{"compound": "gaseous (CF3)2CHOH⁺", "system": "doublet, cation of: hexafluoroisopropanol", "method": "ωB97X-D3(BJ)", "Hirshfeld group charge of OH [e]": 0.22, "Hirshfeld group charge of CH [e]": 0.21, "minimum q_Hirshfeld over C atoms not bonded to H [e]": 0.23, "highest Hirshfeld charge among C atoms not bonded to H [e]": 0.33, "min. signed Hirshfeld charge on one F atom [e]": -0.04, "max. Hirshfeld charge on one F atom [e]": 0.04}